{"formula": "Mn4Si7", "sg": "P-4c2", "case": "interstitial Si", "xc": "DFT (r2SCAN)", "remark": "may include the filling of a band, with the framework broken", "binding energy of a single interstitial Si atom [eV]": -3.67}